Relaxed structures from a DFT study of these cases:
- bis(acetylacetonato)dicarbonylruthenium adsorbed on a full inhibitor layer of acetic acid (bound by AcOH + OH* → C2H3O2* + H2O; 0.7 per nm²) on methylated amorphous SiO2 (a model of SiOCH), with 2.8 Si-CH3 and 1.4 OH per nm²
- the reaction O-H* + Ru(acac)2(CO)2 → O-Ru(acac)(CO)2* + Hacac (Ru(acac)2(CO)2 = bis(acetylacetonato)dicarbonylruthenium) at a full inhibitor layer of acetic acid (bound by AcOH + OH* → C2H3O2* + H2O; 0.7 per nm²) on methylated amorphous SiO2 (a model of SiOCH), with 2.8 Si-CH3 and 1.4 OH per nm²
- the reaction Ru(acac)2(CO)2 → Ru(acac)2(CO)* + CO (Ru(acac)2(CO)2 = bis(acetylacetonato)dicarbonylruthenium) at a full inhibitor layer of acetic acid (bound by AcOH + OH* → C2H3O2* + H2O; 0.7 per nm²) on methylated amorphous SiO2 (a model of SiOCH), with 2.8 Si-CH3 and 1.4 OH per nm²
- the reaction [C2H3O2]* + Ru(acac)2(CO)2 → [C2H3O2]Ru(acac)2(CO)* + CO (Ru(acac)2(CO)2 = bis(acetylacetonato)dicarbonylruthenium) at a full inhibitor layer of acetic acid (bound by AcOH + OH* → C2H3O2* + H2O; 0.7 per nm²) on methylated amorphous SiO2 (a model of SiOCH), with 2.8 Si-CH3 and 1.4 OH per nm²

They can include metastable forms and reference structures, such as a clean host or a free molecule. Learned potentials proposed many of the starting structures, and made any amorphous part.

A slab (C18H36O63RuSi29), relaxed in r2SCAN+rVV10 with the first 34 atoms held:
147
Lattice="12.0481 0 0 -0.1842 12.0409 0 0 0 30" pbc="T T F"
H 6.495 8.504 6
H 1.397 2.37 6.221
H 5.891 4.253 6.189
H 11.44 11.547 6.236
O 0.269 11.591 6.618
O 0.771 2.226 6.933
O 8.161 3.645 7.092
H 10.633 4.226 7.212
Si 6.606 3.958 7.436
Si 6.571 8.685 7.449
Si 0.771 0.764 7.654
O 7.192 10.182 7.744
H 2.94 4.14 7.884
Si 9.444 3.98 8.027
O 5.941 2.668 8.148
O 7.549 7.546 8.092
O 5.076 8.57 8.086
O 2.237 0.405 8.21
O 6.488 5.182 8.481
O 9.145 0.083 8.704
O 11.695 0.874 8.784
O 9.067 5.368 8.81
O 3.884 10.753 8.875
O 9.703 2.679 8.951
Si 7.654 6.183 8.968
Si 7.948 10.878 9.001
Si 3.326 0.06 9.346
Si 10.2 1.178 9.301
Si 4.285 9.267 9.312
O 8.806 9.659 9.647
O 2.968 8.441 9.835
O 6.863 11.426 10.101
O 5.329 9.28 10.562
O 2.308 11.819 10.685
Si 3.014 4.295 9.329
O 3.02 5.89 9.462
O 4.476 1.162 9.661
Si 5.365 2.514 9.667
O 4.38 3.741 9.993
O 1.798 3.593 10.144
O 7.302 6.459 10.516
Si 2.857 7.021 10.573
O 6.538 2.636 10.802
O 10.325 1.087 10.905
Si 9.197 9.476 11.216
O 1.412 6.793 11.272
O 11.725 3.259 11.546
O 10.675 10.012 11.498
O 4.139 7.031 11.579
Si 1.298 3.308 11.661
O 9.012 7.963 11.718
Si 7.088 11.465 11.715
Si 10.469 2.329 11.929
O 9.042 3.151 11.885
Si 4.969 8.401 11.92
O 7.932 0.848 12.041
Si 7.575 2.411 12.03
Si 7.669 7.086 11.954
Si 1.999 0.284 12.136
O 8.174 10.352 12.1
O 1.958 1.921 12.213
O 0.311 11.806 12.302
O 6.409 7.966 12.517
O 1.684 4.572 12.63
Si 1.159 6.12 12.73
Si 11.453 10.583 12.791
O 5.862 11.276 12.752
O 3.987 9.239 12.887
O 7.989 5.958 13.038
O 2.747 11.596 13.237
O 11.691 6.147 13.305
O 0.278 9.327 13.3
O 10.775 1.802 13.42
O 7.053 2.748 13.528
H 9.188 3.904 13.712
O 1.94 7.148 13.733
O 10.434 11.217 13.911
Si 3.341 10.274 13.962
Si 1.141 8.446 14.355
Si 5.942 11.257 14.419
Si 10.281 0.672 14.458
H 4.467 2.918 14.457
O 9.158 4.271 14.606
Si 8.491 5.768 14.581
O 8.731 0.942 14.748
H 3.449 4.339 14.748
H 6.992 9.111 14.739
H 8.242 10.347 14.733
H 2.767 2.685 14.818
O 6.193 0.741 14.938
Si 7.371 1.851 14.894
Si 11.303 6.443 14.898
O 9.72 6.791 14.943
O 2.265 9.474 14.888
C 3.632 3.309 15.048
O 4.507 10.727 14.962
C 7.233 10.124 15.069
O 1.061 0.535 15.326
H 11.7 4.08 15.357
O 0.075 7.798 15.388
H 6.218 5.515 15.523
H 6.866 7.142 15.727
C 7.121 6.08 15.757
O 10.986 0.917 15.936
C 11.834 5.004 15.921
C 0.263 0.824 16.185
H 0.838 5.104 16.205
H 7.209 10.141 16.161
H 3.629 1.16 16.537
C 7.362 2.758 16.479
C 3.967 3.244 16.508
H 6.599 3.534 16.505
H 8.326 3.211 16.694
H 4.467 8.445 16.659
H 11.241 4.92 16.833
H 7.412 5.853 16.784
O 4.321 4.346 17.043
C 3.903 2.006 17.154
H 7.123 2.038 17.266
H 3.09 9.2 17.467
C 0.599 1.14 17.607
H 1.01 2.152 17.648
C 3.981 8.597 17.625
H 1.383 0.469 17.952
H 11.771 1.083 18.248
C 3.677 7.259 18.23
H 1.595 7.636 18.226
H 3.668 11.676 18.192
H 4.691 9.133 18.259
C 2.344 6.889 18.447
C 4.169 1.749 18.501
O 4.717 6.579 18.51
H 11.857 6.282 18.814
C 1.879 5.665 18.942
C 4.097 0.33 18.992
H 0.071 4.529 19.052
C 6.506 4.543 19.061
O 7.653 4.545 19.134
Ru 4.654 4.611 19.067
O 2.582 4.625 19.16
C 0.427 5.529 19.298
H 5.059 0.053 19.429
O 4.472 2.592 19.409
H 3.356 0.257 19.791
H 0.33 5.649 20.381
C 4.754 4.979 20.885
O 4.804 5.213 22.006

A slab (C18H36O63RuSi29), relaxed in r2SCAN+rVV10 with the first 34 atoms held:
147
Lattice="12.0481 0 0 -0.1842 12.0409 0 0 0 30" pbc="T T F"
H 6.495 8.504 6
H 1.397 2.37 6.221
H 5.891 4.253 6.189
H 11.44 11.547 6.236
O 0.269 11.591 6.618
O 0.771 2.226 6.933
O 8.161 3.645 7.092
H 10.633 4.226 7.212
Si 6.606 3.958 7.436
Si 6.571 8.685 7.449
Si 0.771 0.764 7.654
O 7.192 10.182 7.744
H 2.94 4.14 7.884
Si 9.444 3.98 8.027
O 5.941 2.668 8.148
O 7.549 7.546 8.092
O 5.076 8.57 8.086
O 2.237 0.405 8.21
O 6.488 5.182 8.481
O 9.145 0.083 8.704
O 11.695 0.874 8.784
O 9.067 5.368 8.81
O 3.884 10.753 8.875
O 9.703 2.679 8.951
Si 7.654 6.183 8.968
Si 7.948 10.878 9.001
Si 3.326 0.06 9.346
Si 10.2 1.178 9.301
Si 4.285 9.267 9.312
O 8.806 9.659 9.647
O 2.968 8.441 9.835
O 6.863 11.426 10.101
O 5.329 9.28 10.562
O 2.308 11.819 10.685
Si 3.016 4.296 9.329
O 3.023 5.891 9.461
O 4.476 1.161 9.66
Si 5.366 2.513 9.667
O 4.381 3.74 9.993
O 1.799 3.598 10.146
O 7.303 6.457 10.517
Si 2.856 7.021 10.572
O 6.541 2.629 10.8
O 10.319 1.087 10.906
Si 9.197 9.476 11.216
O 1.409 6.789 11.268
O 11.722 3.259 11.539
O 10.674 10.012 11.503
O 4.138 7.03 11.579
Si 1.295 3.309 11.66
O 9.012 7.962 11.718
Si 7.086 11.463 11.715
Si 10.468 2.331 11.93
O 9.039 3.149 11.888
Si 4.968 8.4 11.92
Si 7.571 2.41 12.033
Si 7.669 7.085 11.953
Si 1.994 0.283 12.134
O 7.925 0.845 12.063
O 8.171 10.35 12.098
O 1.955 1.921 12.209
O 0.303 11.815 12.296
O 6.408 7.964 12.517
O 1.675 4.573 12.633
Si 1.151 6.124 12.729
O 5.855 11.263 12.742
Si 11.439 10.6 12.798
O 3.985 9.237 12.885
O 7.99 5.959 13.039
O 2.745 11.593 13.233
O 11.683 6.149 13.305
O 0.267 9.353 13.322
O 10.777 1.818 13.426
O 7.042 2.764 13.525
H 9.185 3.896 13.732
O 1.927 7.16 13.726
O 10.4 11.241 13.897
Si 3.341 10.271 13.963
Si 1.135 8.457 14.359
Si 5.947 11.251 14.407
Si 10.28 0.695 14.471
H 3.481 1.935 14.548
H 4.309 3.512 14.533
O 9.133 4.264 14.624
Si 8.484 5.767 14.584
H 7.025 9.116 14.724
H 8.254 10.371 14.719
O 8.744 1.013 14.797
H 2.58 3.446 14.804
O 6.204 0.735 14.917
Si 7.35 1.877 14.898
Si 11.301 6.448 14.899
O 2.274 9.466 14.895
C 3.517 2.921 15.002
O 9.714 6.786 14.95
O 4.511 10.728 14.958
C 7.249 10.131 15.055
O 1.035 0.285 15.29
O 0.07 7.803 15.391
H 11.561 4.08 15.453
H 6.205 5.521 15.478
H 6.854 7.138 15.739
C 7.104 6.075 15.752
O 11.022 0.879 15.941
C 11.836 5.021 15.93
H 0.869 5.049 16.09
H 7.226 10.148 16.148
C 0.272 0.574 16.18
H 3.826 0.74 16.424
C 7.24 2.785 16.483
C 3.743 2.85 16.48
H 6.399 3.479 16.493
H 8.149 3.333 16.718
H 7.373 5.816 16.776
H 11.36 5.054 16.91
C 3.885 1.596 17.081
O 3.793 3.978 17.076
H 7.057 2.045 17.266
H 2.92 8.27 17.352
C 0.624 0.657 17.629
H 1 1.662 17.847
H 1.246 12 17.842
H 3.978 11.25 18.041
H 1.393 8.516 18.226
H 11.805 0.467 18.258
C 2.408 8.133 18.306
C 4.116 1.334 18.433
H 11.465 3.379 18.703
O 3.609 6.176 18.694
C 2.44 6.68 18.682
C 4.076 11.945 18.874
C 1.239 6.025 18.988
H 0.348 6.637 18.989
Ru 3.994 4.206 19.118
C 5.819 4.516 19.094
O 6.948 4.73 19.135
H 2.96 8.71 19.051
O 1.967 3.762 19.162
C 1.056 4.654 19.193
H 5.049 11.808 19.349
O 4.225 2.181 19.38
C 11.722 4.127 19.457
H 10.968 4.911 19.458
H 3.321 11.724 19.633
H 11.716 3.62 20.424
C 4.017 4.49 20.955
O 4.027 4.658 22.089

A slab (C6H22O57Si29), relaxed in r2SCAN+rVV10 with the first 34 atoms held:
114
Lattice="12.0481 0 0 -0.1842 12.0409 0 0 0 25" pbc="T T F"
H 6.495 8.504 6
H 1.397 2.37 6.221
H 5.891 4.253 6.189
H 11.44 11.547 6.235
O 0.269 11.591 6.618
O 0.771 2.226 6.933
O 8.161 3.645 7.092
H 10.633 4.226 7.212
Si 6.606 3.958 7.436
Si 6.571 8.685 7.449
Si 0.771 0.764 7.654
O 7.192 10.182 7.744
H 2.94 4.14 7.884
Si 9.444 3.98 8.027
O 5.941 2.668 8.148
O 7.549 7.546 8.092
O 5.076 8.57 8.086
O 2.237 0.405 8.21
O 6.488 5.182 8.481
O 9.145 0.083 8.704
O 11.695 0.874 8.784
O 9.067 5.368 8.81
O 3.884 10.753 8.875
O 9.703 2.679 8.951
Si 7.654 6.183 8.968
Si 7.948 10.878 9.001
Si 3.326 0.06 9.347
Si 10.2 1.178 9.301
Si 4.285 9.267 9.312
O 8.806 9.659 9.647
O 2.968 8.441 9.835
O 6.863 11.426 10.101
O 5.329 9.28 10.562
O 2.308 11.819 10.685
Si 3.014 4.297 9.332
O 3.008 5.892 9.466
O 4.475 1.163 9.66
Si 5.365 2.514 9.667
O 4.384 3.746 9.99
O 1.804 3.595 10.155
O 7.305 6.459 10.516
Si 2.85 7.023 10.578
O 6.541 2.63 10.802
O 10.322 1.089 10.906
Si 9.2 9.48 11.214
O 1.409 6.791 11.29
O 10.677 10.019 11.492
O 11.731 3.258 11.55
O 4.138 7.029 11.577
Si 1.306 3.308 11.672
O 9.017 7.965 11.717
Si 7.088 11.466 11.715
Si 10.472 2.332 11.929
O 9.043 3.152 11.884
Si 7.675 7.088 11.95
Si 4.97 8.398 11.919
Si 7.576 2.412 12.031
Si 2.003 0.285 12.137
O 7.931 0.847 12.061
O 8.173 10.351 12.098
O 1.968 1.922 12.22
O 0.306 11.823 12.291
O 6.411 7.959 12.517
O 1.687 4.571 12.648
O 5.86 11.27 12.745
Si 1.156 6.118 12.751
Si 11.446 10.605 12.786
O 3.989 9.231 12.888
O 8.01 5.958 13.03
O 2.755 11.586 13.224
O 0.277 9.355 13.299
O 10.768 1.814 13.426
O 11.693 6.124 13.351
O 7.056 2.763 13.528
H 9.206 3.884 13.728
O 1.926 7.162 13.746
O 10.4 11.234 13.887
Si 3.349 10.272 13.963
Si 1.137 8.473 14.355
Si 5.948 11.252 14.41
Si 10.276 0.685 14.464
O 9.164 4.265 14.616
Si 8.501 5.761 14.571
H 7.038 9.123 14.712
H 8.263 10.38 14.727
O 8.743 1.003 14.806
O 6.199 0.737 14.928
Si 7.351 1.87 14.897
Si 11.304 6.473 14.932
O 2.273 9.479 14.891
O 9.711 6.789 14.968
O 4.522 10.716 14.957
C 7.257 10.135 15.054
O 1.029 0.311 15.21
H 6.238 5.421 15.433
O 0.059 7.844 15.387
H 6.778 7.086 15.642
C 7.09 6.041 15.712
H 11.384 4.165 15.768
O 11.031 0.878 15.93
H 0.891 4.998 15.972
C 11.853 5.11 16.041
C 0.3 0.631 16.115
H 7.225 10.142 16.146
C 7.238 2.77 16.49
H 6.32 3.355 16.553
H 8.09 3.416 16.677
H 7.347 5.841 16.752
H 11.61 5.337 17.082
H 7.196 2.008 17.273
C 0.714 0.806 17.54
H 1.759 0.531 17.655
H 0.564 1.848 17.829
H 0.083 0.197 18.188

A slab (C18H36O63RuSi29), relaxed in r2SCAN+rVV10 with the first 34 atoms held:
147
Lattice="12.0481 0 0 -0.1842 12.0409 0 0 0 30" pbc="T T F"
H 6.495 8.504 6
H 1.397 2.37 6.221
H 5.891 4.253 6.189
H 11.44 11.547 6.235
O 0.269 11.591 6.618
O 0.771 2.226 6.933
O 8.161 3.645 7.092
H 10.633 4.226 7.212
Si 6.606 3.958 7.436
Si 6.571 8.685 7.449
Si 0.771 0.764 7.654
O 7.192 10.182 7.744
H 2.94 4.14 7.884
Si 9.444 3.98 8.027
O 5.941 2.668 8.148
O 7.549 7.546 8.092
O 5.076 8.57 8.086
O 2.237 0.405 8.21
O 6.488 5.182 8.481
O 9.145 0.083 8.704
O 11.695 0.874 8.784
O 9.067 5.368 8.81
O 3.884 10.753 8.875
O 9.703 2.679 8.951
Si 7.654 6.183 8.968
Si 7.948 10.878 9.001
Si 3.326 0.06 9.346
Si 10.2 1.178 9.301
Si 4.285 9.267 9.312
O 8.806 9.659 9.647
O 2.968 8.441 9.835
O 6.863 11.426 10.101
O 5.329 9.28 10.562
O 2.308 11.819 10.685
Si 3.042 4.286 9.317
O 3.096 5.884 9.42
O 4.477 1.154 9.658
Si 5.368 2.502 9.655
O 4.391 3.728 10.003
O 1.817 3.573 10.108
Si 2.883 7.005 10.528
O 7.345 6.353 10.569
O 6.57 2.613 10.737
O 10.357 1.107 10.905
O 1.406 6.736 11.148
Si 9.166 9.465 11.217
O 11.768 3.285 11.543
O 10.631 10.017 11.543
Si 1.341 3.294 11.632
O 4.127 7.033 11.577
O 8.999 7.932 11.646
O 9.065 3.198 11.722
Si 7.083 11.494 11.722
Si 10.474 2.394 11.89
Si 7.629 2.457 11.942
Si 4.978 8.392 11.923
Si 7.691 7.033 12.005
Si 1.964 0.265 12.124
O 7.947 0.874 12.051
O 8.125 10.332 12.099
O 1.958 1.901 12.207
O 0.268 11.813 12.31
O 6.414 7.935 12.499
O 1.807 4.562 12.565
Si 1.207 6.084 12.613
Si 11.365 10.639 12.838
O 5.857 11.333 12.772
O 4.032 9.241 12.917
O 11.757 5.999 13.217
O 2.684 11.547 13.218
O 8.057 6.118 13.3
O 10.705 1.899 13.411
O 7.1 2.901 13.401
O 0.133 9.378 13.441
O 1.92 7.199 13.574
H 10.099 8.354 13.879
O 10.296 11.326 13.883
H 8.465 8.978 13.989
Si 3.309 10.254 13.961
Si 1.085 8.407 14.319
Si 10.174 0.784 14.439
Si 5.83 11.443 14.433
C 9.206 8.378 14.501
O 6.044 0.974 14.825
O 8.644 1.116 14.793
Si 7.272 2.033 14.781
Si 8.667 6.642 14.76
Si 11.593 6.064 14.866
O 2.235 9.412 14.857
H 8.119 10.652 15.008
O 4.421 10.834 14.962
O 10.032 5.801 15.138
O 0.879 0.1 15.336
O 0.11 7.567 15.327
H 0.135 3.772 15.432
H 1.59 4.78 15.391
H 9.457 8.865 15.438
C 7.108 10.536 15.376
H 6.866 9.475 15.45
C 0.541 4.752 15.694
O 10.949 1.01 15.895
H 2.833 6.931 15.85
O 7.71 6.398 16.042
C 0.195 0.7 16.128
H 7.875 3.988 16.107
C 7.194 3.146 16.214
H 6.373 6.634 16.228
O 5.363 6.983 16.246
H 6.187 3.565 16.285
H 7.075 10.959 16.383
H 11.08 9.967 16.54
H 0.495 4.862 16.779
C 3.151 7.199 16.859
H 3.247 8.285 16.871
H 7.42 2.628 17.147
C 4.488 6.583 17.1
H 1.007 2.243 17.306
C 0.673 1.212 17.45
H 2.398 6.882 17.576
O 9.886 7.697 17.634
C 11.053 9.721 17.607
H 1.519 0.619 17.789
O 10.264 4.015 17.798
C 9.559 4.919 17.835
H -0.116 9.114 17.816
C 9.803 8.943 17.901
H 5.519 9.984 18.021
C 4.595 5.656 18.132
Ru 8.405 6.364 18.056
H 11.918 1.23 18.185
H 11.083 10.65 18.174
O 7.052 7.886 18.361
C 8.677 9.624 18.373
O 6.898 5.003 18.503
C 7.383 9.103 18.512
H 8.795 10.686 18.541
H 3.639 5.425 18.583
C 5.653 4.894 18.663
C 6.241 10.019 18.84
H 5.404 2.808 18.958
H 6.562 11.048 18.994
C 5.268 3.725 19.539
H 5.733 9.654 19.734
C 8.883 6.39 19.835
H 4.233 3.768 19.871
H 5.938 3.67 20.397
O 9.188 6.402 20.941

A slab (C13H28O61RuSi29), relaxed in r2SCAN+rVV10 with the first 34 atoms held:
132
Lattice="12.0481 0 0 -0.1842 12.0409 0 0 0 30" pbc="T T F"
H 6.495 8.504 6
H 1.397 2.37 6.221
H 5.891 4.253 6.189
H 11.44 11.547 6.235
O 0.269 11.591 6.618
O 0.771 2.226 6.933
O 8.161 3.645 7.092
H 10.633 4.226 7.212
Si 6.606 3.958 7.436
Si 6.571 8.685 7.449
Si 0.771 0.764 7.654
O 7.192 10.182 7.744
H 2.94 4.14 7.884
Si 9.444 3.98 8.027
O 5.941 2.668 8.148
O 7.549 7.546 8.092
O 5.076 8.57 8.086
O 2.237 0.405 8.21
O 6.488 5.182 8.481
O 9.145 0.083 8.704
O 11.695 0.874 8.784
O 9.067 5.368 8.81
O 3.884 10.753 8.875
O 9.703 2.679 8.951
Si 7.654 6.183 8.968
Si 7.948 10.878 9.001
Si 3.326 0.06 9.346
Si 10.2 1.178 9.301
Si 4.285 9.267 9.312
O 8.806 9.659 9.647
O 2.968 8.441 9.835
O 6.863 11.426 10.101
O 5.329 9.28 10.562
O 2.308 11.819 10.685
Si 3.034 4.281 9.318
O 3.074 5.879 9.425
O 4.477 1.156 9.659
Si 5.365 2.506 9.657
O 4.391 3.734 10
O 1.821 3.55 10.111
O 7.324 6.372 10.544
Si 2.877 7.005 10.531
O 6.556 2.622 10.755
O 10.342 1.098 10.908
O 1.401 6.739 11.156
Si 9.175 9.475 11.217
O 11.769 3.262 11.542
Si 1.341 3.273 11.636
O 4.131 7.027 11.569
O 9.009 7.943 11.631
O 10.641 10.008 11.565
O 9.06 3.196 11.717
Si 7.08 11.493 11.726
Si 10.466 2.387 11.891
Si 4.992 8.379 11.922
Si 7.623 2.47 11.954
Si 7.708 7.033 11.967
Si 1.961 0.243 12.133
O 7.919 0.883 12.079
O 8.138 10.347 12.101
O 1.959 1.881 12.218
O 0.263 11.795 12.317
O 6.431 7.921 12.494
O 1.795 4.551 12.561
Si 1.185 6.071 12.613
O 5.861 11.311 12.783
O 4.053 9.206 12.944
Si 11.363 10.629 12.868
O 8.134 6.044 13.162
O 11.73 5.98 13.205
O 2.668 11.487 13.211
O 10.679 1.908 13.42
O 7.122 2.925 13.43
O 0.118 9.374 13.507
O 1.898 7.174 13.586
O 10.293 11.336 13.903
H 10.054 8.342 14.01
Si 3.303 10.212 13.977
H 8.409 8.941 14.083
Si 1.067 8.367 14.357
Si 5.82 11.43 14.441
Si 10.177 0.792 14.46
C 9.127 8.299 14.579
Si 8.595 6.537 14.681
O 6.041 0.972 14.815
O 8.647 1.143 14.843
Si 7.265 2.026 14.782
Si 11.548 6.009 14.856
O 2.247 9.355 14.888
O 4.407 10.83 14.966
O 9.983 5.755 15.139
H 8.107 10.664 15.097
O 0.925 0.335 15.234
H 0.009 3.693 15.343
O 0.089 7.501 15.344
H 1.502 4.636 15.354
C 7.082 10.538 15.424
H 6.849 9.474 15.48
C 0.452 4.645 15.648
H 3.364 6.421 15.621
H 9.328 8.698 15.575
O 7.45 6.194 15.723
O 10.945 1.011 15.919
C 0.215 0.765 16.108
H 6.119 3.58 16.204
C 7.091 3.093 16.288
H 7.948 3.799 16.253
H 6.995 10.951 16.433
H 0.395 4.719 16.735
C 3.329 6.551 16.706
H 2.771 7.457 16.932
H 2.82 5.682 17.123
H 7.133 2.454 17.169
O 5.359 5.498 17.182
C 4.732 6.6 17.221
C 0.653 1.095 17.498
Ru 7.389 5.338 17.541
H 1.711 0.882 17.612
H 0.452 2.149 17.698
C 5.245 7.814 17.701
H 4.582 8.668 17.674
C 9.213 5.171 17.877
H 0.067 0.516 18.213
O 10.313 5.078 18.186
C 6.506 8.018 18.246
O 7.467 7.174 18.346
H 7.807 9.693 18.444
H 6.081 10.09 18.655
C 6.853 9.349 18.846
C 7.077 4.514 19.186
H 6.978 9.23 19.924
O 6.888 3.988 20.189

A slab (C18H36O63RuSi29), relaxed in r2SCAN+rVV10 with the first 34 atoms held:
147
Lattice="12.0481 0 0 -0.1842 12.0409 0 0 0 30" pbc="T T F"
H 6.495 8.504 6
H 1.397 2.37 6.221
H 5.891 4.253 6.189
H 11.44 11.547 6.236
O 0.269 11.591 6.618
O 0.771 2.226 6.933
O 8.161 3.645 7.092
H 10.633 4.226 7.212
Si 6.606 3.958 7.436
Si 6.571 8.685 7.449
Si 0.771 0.764 7.654
O 7.192 10.182 7.744
H 2.94 4.14 7.884
Si 9.444 3.98 8.027
O 5.941 2.668 8.148
O 7.549 7.546 8.092
O 5.076 8.57 8.086
O 2.237 0.405 8.21
O 6.488 5.182 8.481
O 9.145 0.083 8.704
O 11.695 0.874 8.784
O 9.067 5.368 8.81
O 3.884 10.753 8.875
O 9.703 2.679 8.951
Si 7.654 6.183 8.968
Si 7.948 10.878 9.001
Si 3.326 0.06 9.346
Si 10.2 1.178 9.301
Si 4.285 9.267 9.312
O 8.806 9.659 9.647
O 2.968 8.441 9.835
O 6.863 11.426 10.101
O 5.329 9.28 10.562
O 2.308 11.819 10.685
Si 3.025 4.3 9.329
O 3.047 5.896 9.467
O 4.479 1.158 9.658
Si 5.37 2.508 9.671
O 4.386 3.737 9.996
O 1.799 3.615 10.14
O 7.316 6.452 10.516
Si 2.854 7.022 10.577
O 6.539 2.611 10.814
O 10.339 1.096 10.903
Si 9.185 9.489 11.218
O 1.407 6.77 11.269
O 11.726 3.284 11.534
O 10.638 10.086 11.499
O 4.126 7.047 11.598
Si 1.3 3.316 11.654
O 9.041 7.966 11.708
Si 7.07 11.467 11.723
Si 10.476 2.346 11.92
O 9.038 3.152 11.879
Si 7.704 7.08 11.944
Si 4.994 8.394 11.921
O 7.961 0.83 12.048
Si 7.583 2.39 12.039
Si 2.02 0.296 12.139
O 8.12 10.317 12.099
O 1.954 1.926 12.186
O 0.351 11.782 12.336
O 6.431 7.938 12.502
O 1.704 4.563 12.641
Si 1.167 6.106 12.738
Si 11.438 10.597 12.804
O 5.851 11.334 12.787
O 4.084 9.263 12.925
O 8.047 5.959 13.025
O 2.828 11.634 13.207
O 0.194 9.283 13.276
O 10.783 1.829 13.409
O 11.713 6.104 13.358
O 7.074 2.713 13.545
H 9.209 3.893 13.7
O 1.946 7.164 13.711
Si 3.372 10.303 13.939
O 10.45 11.253 13.938
Si 1.124 8.456 14.316
O 3.947 2.646 14.403
H 7.064 9.102 14.442
Si 10.34 0.718 14.488
Si 5.978 11.248 14.454
O 9.202 4.271 14.591
Si 8.536 5.767 14.568
H 8.263 10.358 14.705
O 8.8 0.997 14.838
O 2.236 9.52 14.771
Si 7.406 1.859 14.932
Si 11.335 6.45 14.944
O 6.276 0.702 15.037
O 9.747 6.786 14.98
C 7.255 10.04 14.963
O 4.495 10.767 15.028
O 1.151 0.87 15.07
C 3.416 3.034 15.316
H 6.265 5.441 15.401
O 0.111 7.807 15.397
H 6.813 7.101 15.643
C 7.118 6.053 15.698
H 11.394 4.138 15.763
O 11.127 0.995 15.917
C 0.43 1.1 16.01
H 0.908 4.955 15.98
C 11.871 5.076 16.046
H 7.18 9.869 16.036
H 3.76 6.293 16.131
C 7.317 2.827 16.481
H 6.387 3.394 16.544
H 8.16 3.498 16.61
H 7.362 5.835 16.739
O 4.088 8.606 16.854
H 11.624 5.299 17.087
C 3.854 6.296 17.216
O 0.998 10.545 17.224
C 2.155 10.584 17.169
H 7.312 2.098 17.293
Ru 3.969 10.583 17.322
C 0.875 1.562 17.356
H 0.637 2.626 17.445
H 1.947 1.416 17.465
H 4.787 5.797 17.487
H 3.036 5.727 17.659
C 3.86 7.713 17.723
O 6 10.462 17.744
O 4.18 0.538 17.783
H 8.654 11.084 17.869
H 0.328 1.031 18.133
H 4.268 3.02 18.157
C 5.072 1.075 18.509
C 6.622 11.318 18.454
C 8.047 10.963 18.773
C 6.293 0.501 18.894
C 4.741 2.468 18.971
C 3.63 7.935 19.093
H 8.111 9.914 19.063
H 5.617 3.008 19.326
O 3.751 10.323 19.286
H 6.94 1.106 19.515
H 8.468 11.594 19.553
H 3.47 7.05 19.694
H 4.015 2.405 19.786
C 3.63 9.15 19.78
C 3.456 9.154 21.273
H 2.521 9.66 21.525
H 3.442 8.149 21.688
H 4.264 9.727 21.729
